First-principles data

We ran r2SCAN + spin-orbit coupling on MoIr3 in P63/mmc (r2SCAN structure) and found that its average Fermi velocity is 5.26 ×10⁵ m/s.
When CsCl-type YTl in Pm-3m (r2SCAN structure) is calculated with PBEsol, the average Fermi velocity is 6.55 ×10⁵ m/s.
We ran HSE06 on monoclinic YNi2B2 in C2/c (r²SCAN geometry, b < c < a setting) and found that its average Fermi velocity is 4.75 ×10⁵ m/s.
When SrIrP in P213 (r2SCAN structure) is calculated with r2SCAN + spin-orbit coupling, the average Fermi velocity is 4.78 ×10⁵ m/s.
When orthorhombic Li7Sn2 in Cmmm (r2SCAN-relaxed structure, c < a < b) is calculated with HSE06, the average Fermi velocity is 6.77 ×10⁵ m/s.
When cubic W3Ni2N in P4132 (relaxed using the r2SCAN functional) is calculated with r2SCAN, the average Fermi velocity is 1.90 ×10⁵ m/s.
When orthorhombic CaAuSn in Imm2 (r2SCAN-optimized geometry with lattice parameters a < b < c) is calculated with r2SCAN + spin-orbit coupling, the average Fermi velocity is 6.39 ×10⁵ m/s.
We ran PBEsol on cubic HfSb in P213 (relaxed using the r2SCAN functional) and found that its average Fermi velocity is 5.84 ×10⁵ m/s.
When YPt2Si2 in P4/nmm (r2SCAN structure) is calculated with LAK, the average Fermi velocity is 6.44 ×10⁵ m/s.
We ran LAK on hexagonal CaCuBi in P63/mmc (relaxed using the r2SCAN functional) (remark: without dispersion, so weakly bound layers or chains may lie too far apart; its Fermi surface is small, so slight doping could change this greatly; it has a gap, or nearly one, in some functional, so may be no metal) and found that its average Fermi velocity is 4.17 ×10⁵ m/s.
We ran LAK on cubic ordered Mg0.5Cd0.5Ag in Fm-3m (relaxed using the r2SCAN functional) and found that its average Fermi velocity is 14.8 ×10⁵ m/s.
We ran LAK on alpha-Al3Y (relaxed using the r2SCAN functional) and found that its average Fermi velocity is 7.29 ×10⁵ m/s.
We ran PBEsol on Pt3O4 in Pm-3n (r2SCAN structure) and found that its average Fermi velocity is 3.42 ×10⁵ m/s.
We ran HSE06 on tetragonal BaIr2B2 in I4/mmm (relaxed using the r2SCAN functional) and found that its average Fermi velocity is 6.72 ×10⁵ m/s.
We ran HSE06 on cubic Na3Pt4Ge4 in I-43m (relaxed using the r2SCAN functional) and found that its average Fermi velocity is 7.08 ×10⁵ m/s.
When orthorhombic CaAuIn2 in Cmcm (r2SCAN-optimized geometry with lattice parameters a < c < b) is calculated with HSE06, the average Fermi velocity is 9.76 ×10⁵ m/s.
When hexagonal La3MgBi5 in P63/mcm (relaxed using the r2SCAN functional) is calculated with r2SCAN + spin-orbit coupling (remark: without dispersion, so weakly bound layers or chains may lie too far apart), the average Fermi velocity is 3.26 ×10⁵ m/s.
We ran LAK on TiAs2-type HfSb2 (r2SCAN-relaxed structure, c < a < b) and found that its average Fermi velocity is 4.26 ×10⁵ m/s.
When beta-MoTe2 (r2SCAN-relaxed structure, b < a < c) is calculated with PBEsol (remark: without dispersion, so weakly bound layers or chains may lie too far apart), the average Fermi velocity is 2.50 ×10⁵ m/s.
When spinel CuZr2S4 (relaxed using the r2SCAN functional) is calculated with r2SCAN + spin-orbit coupling, the average Fermi velocity is 4.59 ×10⁵ m/s.
We ran r2SCAN + spin-orbit coupling on hexagonal LuPdIn in P-62m (relaxed using the r2SCAN functional) and found that its average Fermi velocity is 5.22 ×10⁵ m/s.
We ran HSE06 on cubic LiPdIn2 in Fm-3m (relaxed using the r2SCAN functional) and found that its average Fermi velocity is 13.8 ×10⁵ m/s.
When tetragonal LuOs2Si2 in I4/mmm (relaxed using the r2SCAN functional) is calculated with r2SCAN + spin-orbit coupling, the average Fermi velocity is 5.04 ×10⁵ m/s.
We ran HSE06 on orthorhombic Mo3NiB3 in Cmcm (r2SCAN-optimized geometry with lattice parameters a < b < c) and found that its average Fermi velocity is 5.43 ×10⁵ m/s.